Calculated properties

AuInTe$_2$ (Ibam, orthorhombic) | a fit to the RPA's screening (on r2SCAN's bands) | inverse screening length: 1.18 Å⁻¹
SSb$_2$Te$_2$ (Pnma, orthorhombic) | a fit to the RPA's screening (on r2SCAN's bands) | inverse screening length: 1.18 Å⁻¹
BaO$_7$Te$_3$ (P2$_1$/c, monoclinic) | a fit to the RPA's screening (on r2SCAN's bands) | inverse screening length: 1.31 Å⁻¹
Na$_4$O$_5$W (P$\bar{1}$, triclinic) | a fit to the RPA's screening (on r2SCAN's bands) | inverse screening length: 1.35 Å⁻¹
BCsSe$_3$ (P2$_1$/c, monoclinic) | a fit to the RPA's screening (on r2SCAN's bands) | inverse screening length: 1.19 Å⁻¹
SbScTe$_3$ (Pnma, orthorhombic) | a fit to the RPA's screening (on r2SCAN's bands) | inverse screening length: 1.17 Å⁻¹
chalcopyrite P$_2$SiZn | a fit to the RPA's screening (on r2SCAN's bands) | inverse screening length: 1.26 Å⁻¹
B3 MgTe | a fit to the RPA's screening (on r2SCAN's bands) | inverse screening length: 1.08 Å⁻¹